Relaxed structures from a DFT study of Sb on As's site at the Ga core of the 30° Shockley partial in GaAs (F-43m)

They can include metastable forms and reference structures, such as a clean host or a free molecule. Learned potentials proposed many of the starting structures, and made any amorphous part.

The defect in the dipole's cell (As287Ga288Sb, charge +1, net moment 1 μB), relaxed in r2SCAN:
576
Lattice="21.4436 -19.6645 0.9696 20.3312 19.6645 -0.8532 0 0 16.0337" pbc="T T T"
As 12.494 9.401 -0.358
Ga 28.719 10.231 -0.283
As 17.196 6.131 -0.182
Ga 26.451 6.945 -0.194
As 19.487 9.396 -0.165
As 26.424 9.394 -0.205
Ga 14.829 10.21 -0.238
Ga 21.803 10.21 -0.157
As 14.852 12.672 -0.217
Ga 24.113 13.48 -0.152
As 21.911 2.853 -0.064
Ga 17.262 3.681 -0.114
Ga 24.212 3.675 -0.085
As 24.148 6.126 -0.145
Ga 19.515 6.943 -0.148
As 21.803 12.664 -0.126
Ga 17.182 13.489 -0.141
As 17.244 15.949 -0.062
As 24.136 15.934 -0.08
Ga 19.577 16.784 -0.031
As 12.971 -0.455 0.143
Ga 15.216 0.414 0.056
Ga 22.023 0.401 0.055
Ga 12.988 -2.915 0.288
Ga 26.855 -2.863 0.251
As 29.276 -6.962 0.407
As 31.611 -3.643 0.406
Ga 10.729 -6.3 0.469
Ga 31.6 -6.115 0.5
As 10.757 -3.892 0.476
As 8.391 -7.002 0.596
Ga 6.099 -2.898 0.718
Ga 33.98 -2.947 0.814
As 6.14 -0.425 0.856
Ga 3.902 0.445 0.96
As 41.204 -0.416 1.082
Ga 38.911 0.426 1.142
Sb 34.098 -0.363 1.207
As 4.22 2.886 1.2
Ga 6.582 3.686 1.266
As 6.636 6.142 1.369
Ga 34.486 3.751 1.505
As 34.527 6.194 1.533
Ga 8.981 6.923 1.559
Ga 11.326 10.242 1.621
As 11.428 2.809 1.683
As 32.171 3.035 1.703
As 13.69 6.128 1.723
Ga 29.902 7.007 1.682
As 29.89 9.444 1.697
As 9.582 -0.62 1.763
Ga 13.744 3.673 1.8
As 27.619 6.141 1.801
Ga 16.018 6.943 1.805
As 16.001 9.399 1.781
As 22.96 9.392 1.844
Ga 18.324 10.215 1.835
Ga 25.268 10.206 1.808
As 25.261 12.657 1.834
As 18.435 2.857 1.915
As 25.378 2.857 1.924
Ga 20.745 3.673 1.928
Ga 27.67 3.688 1.874
As 20.679 6.125 1.866
Ga 22.99 6.94 1.86
As 18.337 12.672 1.866
Ga 20.657 13.491 1.887
As 29.983 -0.416 2.001
Ga 25.509 0.406 2.03
As 20.706 15.947 1.965
Ga 23.023 16.778 1.951
As 16.281 -0.414 2.117
As 23.214 -0.42 2.06
Ga 11.766 0.396 2.076
Ga 18.579 0.41 2.076
As 18.724 -16.777 2.197
Ga 21.042 -15.953 2.167
As 21.106 -13.498 2.247
As 21.042 -3.684 2.194
Ga 16.41 -2.865 2.218
Ga 23.353 -2.871 2.2
Ga 16.5 -12.659 2.308
Ga 23.427 -12.683 2.259
As 16.502 -10.212 2.332
As 23.448 -10.227 2.289
Ga 18.812 -9.4 2.289
Ga 25.773 -9.417 2.334
As 25.762 -6.96 2.311
As 18.789 -6.948 2.274
Ga 21.101 -6.136 2.259
As 14.117 -3.7 2.307
As 28.047 -3.685 2.296
Ga 30.367 -2.831 2.335
Ga 14.156 -6.153 2.351
Ga 28.086 -6.143 2.384
Ga 9.555 -3.007 2.406
Ga 32.052 0.717 2.44
As 30.447 -10.266 2.487
Ga 11.875 -9.432 2.466
As 11.861 -6.992 2.495
As 32.79 -6.947 2.54
Ga 7.232 -6.197 2.615
As 7.25 -3.754 2.668
Ga 7.493 0.415 2.744
Ga 35.138 -6.176 2.759
As 35.188 -3.723 2.829
Ga 37.538 -2.889 2.922
As 2.828 -0.422 2.966
Ga 0.544 0.425 3.02
As 37.8 -0.433 3.144
Ga 35.542 0.415 3.28
As 7.797 2.827 3.258
As 35.627 2.891 3.467
Ga 10.171 3.584 3.609
As 10.164 6.069 3.596
Ga 33.379 7.003 3.558
Ga 31.071 3.882 3.721
As 31.046 6.289 3.695
Ga 12.493 6.925 3.701
As 12.495 9.399 3.651
Ga 28.734 10.229 3.723
As 14.928 2.854 3.847
As 17.19 6.125 3.827
Ga 26.461 6.954 3.81
As 19.489 9.396 3.842
As 26.431 9.404 3.802
Ga 14.829 10.206 3.777
As 14.852 12.666 3.804
As 21.919 2.855 3.943
As 28.84 2.866 3.862
Ga 17.254 3.671 3.898
Ga 24.218 3.674 3.922
As 24.159 6.127 3.862
Ga 19.511 6.94 3.861
Ga 21.805 10.213 3.851
As 21.814 12.67 3.879
Ga 17.179 13.487 3.875
Ga 24.128 13.491 3.855
As 24.179 15.949 3.924
Ga 28.879 0.384 4.029
As 17.232 15.945 3.958
Ga 19.562 16.776 3.984
As 19.771 -0.416 4.072
As 26.605 -0.425 4.086
Ga 15.059 0.411 4.089
Ga 22.065 0.405 4.058
As 22.183 -16.779 4.164
Ga 24.514 -15.95 4.179
Ga 17.589 -15.94 4.225
As 17.579 -3.686 4.22
As 24.527 -3.693 4.228
Ga 19.881 -2.866 4.19
As 12.734 -0.434 4.198
As 17.645 -13.487 4.295
As 24.584 -13.496 4.266
Ga 19.956 -12.672 4.26
Ga 26.917 -12.686 4.332
As 19.967 -10.219 4.29
Ga 15.351 -9.402 4.349
Ga 22.284 -9.407 4.29
As 15.329 -6.956 4.34
As 22.264 -6.954 4.273
Ga 17.633 -6.136 4.28
Ga 24.583 -6.146 4.3
Ga 12.941 -2.882 4.299
Ga 26.842 -2.87 4.264
As 13.051 -10.23 4.436
As 26.95 -10.224 4.352
As 29.296 -6.937 4.412
As 31.656 -3.585 4.407
Ga 29.284 -9.412 4.462
Ga 10.67 -6.136 4.486
Ga 31.626 -6.074 4.502
As 10.637 -3.658 4.499
As 8.383 -6.989 4.604
Ga 6.167 -2.9 4.719
Ga 34.037 -2.846 4.829
As 6.413 -0.436 4.813
Ga 4.088 0.419 4.93
Ga 32.235 0.673 4.906
As 41.168 -0.425 5.121
Ga 38.89 0.42 5.188
As 4.249 2.875 5.196
As 34.365 -0.421 5.258
Ga 6.598 3.677 5.258
As 6.647 6.139 5.365
Ga 34.515 3.784 5.485
As 34.537 6.217 5.543
Ga 8.987 6.927 5.559
Ga 11.328 10.251 5.625
As 11.386 2.785 5.714
As 32.234 2.999 5.659
As 13.678 6.11 5.736
Ga 29.896 7.022 5.724
As 29.888 9.455 5.722
Ga 13.724 3.648 5.817
Ga 27.667 3.692 5.843
As 27.616 6.146 5.811
Ga 16.011 6.93 5.815
As 16 9.387 5.79
Ga 18.325 10.207 5.843
Ga 25.266 10.202 5.816
As 25.255 12.651 5.848
As 18.439 2.857 5.92
As 25.377 2.859 5.936
Ga 20.748 3.674 5.934
As 20.681 6.125 5.871
Ga 22.991 6.939 5.863
As 22.959 9.39 5.851
As 18.343 12.664 5.872
Ga 20.663 13.487 5.892
Ga 23.033 16.783 5.946
As 30.237 -0.349 5.986
Ga 18.595 0.409 6.047
As 20.717 15.943 5.965
As 16.304 -0.419 6.063
As 23.197 -0.42 6.096
Ga 25.485 0.407 6.08
As 18.724 -16.78 6.21
Ga 21.039 -15.948 6.18
As 21.042 -3.683 6.21
Ga 16.412 -2.87 6.211
Ga 23.352 -2.871 6.213
As 21.105 -13.494 6.256
Ga 16.51 -12.651 6.315
Ga 23.425 -12.673 6.269
As 16.506 -10.205 6.346
As 23.451 -10.218 6.297
Ga 18.816 -9.396 6.301
Ga 25.778 -9.407 6.345
As 18.789 -6.946 6.289
As 25.775 -6.948 6.318
Ga 14.161 -6.155 6.345
Ga 21.101 -6.135 6.272
As 14.119 -3.705 6.285
As 28.073 -3.662 6.297
Ga 30.395 -2.788 6.327
Ga 11.627 0.385 6.272
Ga 11.876 -9.434 6.44
As 11.864 -6.995 6.435
Ga 28.103 -6.126 6.388
As 30.451 -10.261 6.491
As 32.79 -6.935 6.546
Ga 7.226 -6.21 6.633
Ga 9.522 -3.005 6.623
As 7.224 -3.77 6.713
Ga 35.131 -6.155 6.765
As 35.18 -3.692 6.85
Ga 37.531 -2.876 6.942
As 2.877 -0.416 6.91
Ga 7.351 0.436 6.943
Ga 0.591 0.425 6.984
As 37.717 -0.414 7.18
As 9.517 -0.613 7.253
Ga 35.431 0.463 7.279
As 7.759 2.855 7.285
As 35.611 2.915 7.468
Ga 10.149 3.603 7.63
As 10.155 6.081 7.606
Ga 33.373 7.016 7.564
Ga 31.082 3.749 7.683
As 31.072 6.197 7.692
Ga 12.489 6.929 7.708
As 12.495 9.403 7.655
Ga 28.718 10.234 7.736
As 17.198 6.129 7.834
Ga 26.451 6.945 7.819
As 26.423 9.395 7.811
Ga 14.83 10.209 7.779
As 14.857 12.671 7.799
As 14.949 2.852 7.854
As 28.818 2.895 7.862
Ga 17.262 3.68 7.902
Ga 24.213 3.676 7.93
As 24.148 6.127 7.872
Ga 19.515 6.942 7.868
As 19.489 9.395 7.852
Ga 21.804 10.209 7.859
As 21.805 12.663 7.89
Ga 17.188 13.486 7.876
Ga 24.114 13.48 7.865
As 24.137 15.934 7.936
Ga 29.019 0.456 7.954
As 21.912 2.854 7.953
As 17.253 15.944 7.955
Ga 19.585 16.779 7.987
As 19.724 -0.414 8.089
As 26.72 -0.408 8.069
Ga 15.215 0.414 8.072
Ga 22.023 0.403 8.076
As 22.198 -16.779 8.164
Ga 24.526 -15.952 8.177
Ga 17.594 -15.946 8.235
As 17.562 -3.681 8.23
As 24.545 -3.681 8.235
Ga 19.866 -2.864 8.199
As 12.97 -0.455 8.159
As 17.644 -13.491 8.304
As 24.59 -13.497 8.266
Ga 19.957 -12.673 8.27
Ga 26.924 -12.695 8.333
As 19.972 -10.218 8.299
Ga 22.288 -9.404 8.299
As 22.274 -6.949 8.281
Ga 17.62 -6.133 8.29
Ga 24.595 -6.137 8.306
Ga 12.987 -2.915 8.304
Ga 26.865 -2.861 8.264
As 13.028 -10.204 8.447
As 26.952 -10.23 8.358
Ga 15.34 -9.4 8.358
As 15.313 -6.951 8.351
As 29.294 -6.94 8.421
As 31.639 -3.592 8.415
Ga 29.284 -9.416 8.469
Ga 10.728 -6.299 8.485
Ga 31.622 -6.08 8.513
As 10.756 -3.892 8.492
As 8.39 -7 8.614
Ga 6.1 -2.898 8.734
Ga 33.999 -2.842 8.849
As 6.144 -0.425 8.873
Ga 3.909 0.446 8.977
As 41.229 -0.421 9.104
As 34.203 -0.385 9.236
Ga 38.943 0.418 9.156
As 4.223 2.887 9.216
Ga 6.584 3.687 9.281
As 6.638 6.144 9.385
Ga 34.522 3.778 9.508
As 34.532 6.213 9.547
Ga 8.983 6.926 9.574
Ga 11.328 10.243 9.634
As 11.428 2.809 9.699
As 32.212 3.038 9.72
As 13.69 6.128 9.738
Ga 29.902 7.008 9.698
As 29.889 9.445 9.716
As 9.583 -0.62 9.779
Ga 13.744 3.673 9.815
As 27.617 6.146 9.817
Ga 16.018 6.94 9.821
As 16.003 9.395 9.795
Ga 25.267 10.207 9.824
As 18.433 2.857 9.931
As 25.377 2.859 9.939
Ga 20.743 3.674 9.943
Ga 27.665 3.694 9.876
As 20.678 6.126 9.882
Ga 22.988 6.941 9.875
As 22.959 9.393 9.861
Ga 18.326 10.212 9.852
As 18.341 12.669 9.883
As 25.261 12.657 9.851
Ga 20.66 13.487 9.904
Ga 25.519 0.408 10.047
As 20.71 15.943 9.984
Ga 23.027 16.776 9.969
As 16.277 -0.414 10.133
As 23.221 -0.418 10.077
As 30.072 -0.412 10.055
Ga 11.766 0.396 10.092
Ga 18.574 0.41 10.092
As 18.74 -16.784 10.212
Ga 21.052 -15.951 10.183
As 21.045 -3.682 10.211
Ga 16.409 -2.865 10.235
Ga 23.356 -2.868 10.216
Ga 32.217 0.67 10.199
As 21.11 -13.497 10.263
Ga 16.509 -12.654 10.322
Ga 23.431 -12.68 10.275
As 16.505 -10.208 10.349
As 23.452 -10.223 10.306
Ga 18.815 -9.397 10.305
As 25.77 -6.954 10.327
As 18.791 -6.947 10.29
Ga 21.103 -6.134 10.276
As 14.117 -3.7 10.324
As 28.058 -3.677 10.312
Ga 25.777 -9.413 10.351
Ga 14.156 -6.152 10.368
Ga 28.096 -6.139 10.399
Ga 9.555 -3.007 10.423
Ga 30.388 -2.85 10.361
As 30.449 -10.262 10.502
Ga 11.873 -9.427 10.482
As 11.86 -6.988 10.512
As 32.793 -6.944 10.552
Ga 7.231 -6.194 10.632
As 7.249 -3.752 10.685
Ga 35.137 -6.167 10.761
As 35.195 -3.705 10.832
Ga 7.495 0.415 10.761
Ga 37.55 -2.892 10.936
As 2.84 -0.424 10.984
Ga 0.56 0.424 11.038
As 37.791 -0.433 11.14
Ga 35.525 0.407 11.183
As 7.797 2.827 11.275
As 35.635 2.879 11.46
Ga 10.171 3.584 11.626
As 10.164 6.068 11.611
Ga 33.379 7.008 11.571
Ga 31.054 3.861 11.722
As 31.051 6.272 11.704
Ga 12.493 6.924 11.717
As 12.494 9.397 11.665
Ga 28.732 10.234 11.739
As 17.19 6.125 11.844
Ga 26.456 6.958 11.825
As 26.429 9.406 11.818
Ga 14.829 10.204 11.785
As 14.852 12.665 11.804
As 14.927 2.854 11.864
As 28.822 2.879 11.878
Ga 17.253 3.671 11.915
Ga 24.212 3.678 11.936
As 24.155 6.13 11.878
Ga 19.51 6.94 11.878
As 19.488 9.395 11.86
Ga 21.805 10.213 11.869
As 21.815 12.67 11.898
Ga 17.18 13.484 11.888
Ga 24.128 13.49 11.873
As 24.18 15.949 11.943
Ga 28.901 0.413 12.045
As 21.914 2.856 11.958
As 17.234 15.943 11.974
Ga 19.565 16.774 12
As 19.766 -0.416 12.086
As 26.631 -0.423 12.094
Ga 15.057 0.411 12.106
Ga 22.058 0.406 12.068
As 22.19 -16.779 12.181
Ga 17.603 -15.949 12.235
Ga 24.518 -15.95 12.196
As 17.578 -3.686 12.236
As 24.532 -3.69 12.243
Ga 19.879 -2.867 12.206
As 12.733 -0.434 12.215
As 17.645 -13.493 12.309
As 24.585 -13.496 12.283
Ga 19.957 -12.675 12.276
Ga 26.917 -12.687 12.348
As 19.968 -10.22 12.307
Ga 22.285 -9.406 12.306
As 22.267 -6.952 12.289
Ga 17.632 -6.137 12.296
Ga 24.587 -6.145 12.315
Ga 12.94 -2.881 12.316
Ga 26.849 -2.871 12.281
As 26.949 -10.226 12.369
Ga 15.351 -9.403 12.365
As 15.328 -6.957 12.356
As 29.294 -6.943 12.43
As 31.652 -3.612 12.43
As 13.048 -10.226 12.452
Ga 29.283 -9.417 12.479
Ga 10.669 -6.135 12.504
Ga 31.627 -6.1 12.524
As 10.636 -3.657 12.516
As 8.382 -6.985 12.621
Ga 6.168 -2.899 12.737
Ga 34.026 -2.883 12.832
As 6.415 -0.436 12.832
Ga 4.09 0.418 12.951
As 41.166 -0.425 13.126
Ga 32.21 0.664 13.077
As 34.355 -0.433 13.161
Ga 38.889 0.423 13.187
As 4.249 2.874 13.215
Ga 6.597 3.675 13.276
As 6.646 6.136 13.382
Ga 34.526 3.784 13.48
As 34.532 6.216 13.552
Ga 8.986 6.922 13.576
Ga 11.327 10.239 13.643
As 11.386 2.785 13.731
As 32.226 3.013 13.668
Ga 29.895 7.019 13.733
As 29.887 9.452 13.733
Ga 13.724 3.648 13.834
As 13.677 6.111 13.753
As 27.611 6.151 13.825
Ga 16.009 6.932 13.832
As 15.998 9.391 13.804
Ga 25.265 10.202 13.834
As 18.438 2.858 13.937
As 25.366 2.859 13.947
Ga 27.651 3.701 13.868
As 20.68 6.125 13.889
Ga 22.99 6.939 13.881
As 22.958 9.39 13.869
Ga 18.323 10.208 13.86
As 18.34 12.666 13.889
As 25.255 12.651 13.866
Ga 20.66 13.488 13.909
As 30.201 -0.38 14.016
Ga 20.747 3.674 13.951
As 20.714 15.945 13.984
Ga 23.031 16.783 13.963
As 16.303 -0.419 14.08
As 23.188 -0.422 14.1
Ga 18.593 0.409 14.063
Ga 25.473 0.406 14.079
As 18.727 -16.78 14.226
Ga 21.043 -15.948 14.195
As 21.04 -3.685 14.225
Ga 16.411 -2.87 14.228
Ga 23.35 -2.872 14.228
As 21.104 -13.494 14.273
Ga 16.51 -12.654 14.329
Ga 23.425 -12.674 14.285
As 23.45 -10.219 14.314
Ga 18.814 -9.398 14.317
As 25.771 -6.951 14.335
As 18.788 -6.947 14.304
Ga 21.1 -6.137 14.288
As 14.119 -3.705 14.301
As 28.066 -3.67 14.318
Ga 11.627 0.385 14.289
As 16.504 -10.207 14.361
Ga 25.776 -9.411 14.361
Ga 14.161 -6.156 14.362
Ga 28.099 -6.135 14.407
Ga 30.396 -2.831 14.357
As 30.448 -10.267 14.509
Ga 11.875 -9.435 14.458
As 11.864 -6.996 14.453
As 32.787 -6.952 14.567
Ga 9.522 -3.005 14.641
Ga 7.225 -6.209 14.651
As 7.224 -3.77 14.731
Ga 35.133 -6.177 14.767
As 35.179 -3.721 14.848
As 2.868 -0.415 14.926
Ga 37.522 -2.881 14.953
Ga 0.579 0.425 14.999
Ga 7.351 0.436 14.962
As 37.71 -0.414 15.164
Ga 35.448 0.51 15.199
As 9.517 -0.613 15.272
As 7.759 2.854 15.303
As 35.612 2.944 15.472
Ga 10.149 3.602 15.648
As 10.155 6.08 15.624
Ga 33.372 7.005 15.585
Ga 31.06 3.752 15.723
As 31.066 6.198 15.699
Ga 12.489 6.928 15.727
As 14.95 2.852 15.871
As 28.799 2.893 15.874
Ga 28.964 0.454 15.982
As 19.724 -0.415 16.104
As 26.68 -0.414 16.067
As 22.193 -16.781 16.182
Ga 24.522 -15.955 16.195
Ga 17.596 -15.931 16.246
As 17.561 -3.682 16.246
Ga 19.866 -2.865 16.215
As 17.645 -13.481 16.32
As 24.585 -13.501 16.283
Ga 19.958 -12.669 16.287
As 19.971 -10.217 16.316
Ga 22.287 -9.404 16.316
As 22.271 -6.951 16.298
Ga 17.62 -6.135 16.307
Ga 24.59 -6.14 16.324
As 24.538 -3.686 16.25
Ga 26.919 -12.702 16.35
As 26.944 -10.24 16.376
Ga 15.338 -9.403 16.375
As 15.312 -6.953 16.368
As 13.028 -10.212 16.462
Ga 29.275 -9.431 16.487
